{"formula": "Cd2Zn5O7", "sg": "R3m", "xc": "MACE-MPA-0+D3(BJ) (machine-learned potential)", "heat of formation [eV per atom]": -1.42}
{"formula": "TiMoSi₂", "sg": "P-6m2, hexagonal", "xc": "PBE", "remark": "doubtful: it includes the strain energy of another functional's geometry", "heat of formation [eV per atom]": -0.36}